Simulation summary

Crystal, Space group, System, Method, Remark, Result
Rh, -, "monovacancy neighboring platinum on a lattice site (V_Rh–Pt_Rh), ground-state configuration along the migration path", RPBE, a rival form or path lies close; the same calculation in PBEsol missed its lab check, lowest principal value of the force dipole tensor (positive when it dilates the crystal) -5.2 eV; intermediate principal elastic dipole component (sign convention: positive = expansive) -5.2 eV; maximum eigenvalue of the elastic dipole tensor Pij (positive = expansive) -5.0 eV
L12 Al3Sc, -, scandium-site gold (Au_Sc), PBEsol, not checked against measurements, lowest principal value of the force dipole tensor (positive when it dilates the crystal) 1.4 eV; intermediate principal elastic dipole component (sign convention: positive = expansive) 1.4 eV; maximum eigenvalue of the elastic dipole tensor Pij (positive = expansive) 2.9 eV
HfZrO4, Pc, "oxygen-site nitrogen neighboring oxygen-site carbon (N_O–C_O), ordered alloy, lowest-energy configuration for each charge state", HSE06, not checked against measurements, "min eig(Pij), elastic dipole tensor, q = +1, EF − E_VBM = 0 (positive for expansion) -6.4 eV; second-largest principal value of the elastic dipole tensor Pij at q = +1 with the Fermi level at the valence band edge (positive sign for expansion) 11.0 eV; maximum principal elastic dipole, charge +1, EF − E_VBM = 0 (positive for expansion) 19.2 eV"
4H-SiC, -, "carbon-site boron (B_C), ground-state structure at each charge state q", HSE06, not checked against measurements, "min eig(Pij), elastic dipole tensor, q = +1, EF − E_VBM = 0 (positive for expansion) 5.0 eV; second-largest principal value of the elastic dipole tensor Pij at q = +1 with the Fermi level at the valence band edge (positive sign for expansion) 5.0 eV; maximum principal elastic dipole, charge +1, EF − E_VBM = 0 (positive for expansion) 10.2 eV"
cubic Y2O3, Ia-3, "Ni on Y's site, in its lowest form at each charge", DD-r2SCAN, the supercell may bias an open shell's anisotropy; not checked against measurements, "min eig(Pij), elastic dipole tensor, q = -1, EF − E_VBM = 0 (positive for expansion) -8.5 eV; second-largest principal value of the elastic dipole tensor Pij at q = -1 with the Fermi level at the valence band edge (positive sign for expansion) -8.5 eV; maximum principal elastic dipole, charge -1, EF − E_VBM = 0 (positive for expansion) -4.0 eV"
wurtzite GaN, P63mc, "Ta on Ga's site, in its lowest form at each charge", DD-r2SCAN, not checked against measurements, "min eig(Pij), elastic dipole tensor, q = +1, EF − E_VBM = 0 (positive for expansion) 2.8 eV; second-largest principal value of the elastic dipole tensor Pij at q = +1 with the Fermi level at the valence band edge (positive sign for expansion) 8.9 eV; maximum principal elastic dipole, charge +1, EF − E_VBM = 0 (positive for expansion) 12.1 eV"
alpha-Al2O3, R-3c, "aluminum-site magnesium neighboring oxygen-site fluorine (Mg_Al–F_O), ground-state structure at each charge state q", r²SCAN, the pair may not be bound; not checked against measurements, "min eig(Pij), elastic dipole tensor, q = -2, EF − E_VBM = 0 (positive for expansion) 4.3 eV; second-largest principal value of the elastic dipole tensor Pij at q = -2 with the Fermi level at the valence band edge (positive sign for expansion) 24.1 eV; maximum principal elastic dipole, charge -2, EF − E_VBM = 0 (positive for expansion) 27.2 eV"
monoclinic HfO2, -, "interstitial phosphorus atom (P_i), ground-state configuration along the migration path", DD-r2SCAN, not checked against measurements, "min eig(Pij), elastic dipole tensor, q = -1, EF − E_VBM = 0 (positive for expansion) 4.5 eV; second-largest principal value of the elastic dipole tensor Pij at q = -1 with the Fermi level at the valence band edge (positive sign for expansion) 15.7 eV; maximum principal elastic dipole, charge -1, EF − E_VBM = 0 (positive for expansion) 26.7 eV"
Ni, -, "monovacancy neighboring platinum on a lattice site (V_Ni–Pt_Ni), ground-state configuration along the migration path", RPBE, a rival form or path lies close; this method missed its lab check, lowest principal value of the force dipole tensor (positive when it dilates the crystal) 0.4 eV; intermediate principal elastic dipole component (sign convention: positive = expansive) 2.0 eV; maximum eigenvalue of the elastic dipole tensor Pij (positive = expansive) 2.5 eV
AlN, -, "aluminum-site gold (Au_Al), ground-state structure at each charge state q", r²SCAN, not checked against measurements, "min eig(Pij), elastic dipole tensor, q = -1, EF − E_VBM = 0 (positive for expansion) 5.6 eV; second-largest principal value of the elastic dipole tensor Pij at q = -1 with the Fermi level at the valence band edge (positive sign for expansion) 18.3 eV; maximum principal elastic dipole, charge -1, EF − E_VBM = 0 (positive for expansion) 18.3 eV"
Au, -, "monovacancy neighboring tungsten on a lattice site (V_Au–W_Au), ground-state configuration along the migration path", PBEsol, this method missed its lab check, lowest principal value of the force dipole tensor (positive when it dilates the crystal) -9.3 eV; intermediate principal elastic dipole component (sign convention: positive = expansive) -8.9 eV; maximum eigenvalue of the elastic dipole tensor Pij (positive = expansive) -8.9 eV
beta-Si3N4, P63/m, "silicon-site phosphorus neighboring silicon-site phosphorus (P_Si–P_Si), ground-state structure at each charge state q", DD-r2SCAN, the pair may not be bound; not checked against measurements, "min eig(Pij), elastic dipole tensor, q = +2, EF − E_VBM = 0 (positive for expansion) -12.7 eV; second-largest principal value of the elastic dipole tensor Pij at q = +2 with the Fermi level at the valence band edge (positive sign for expansion) -9.2 eV; maximum principal elastic dipole, charge +2, EF − E_VBM = 0 (positive for expansion) -7.5 eV"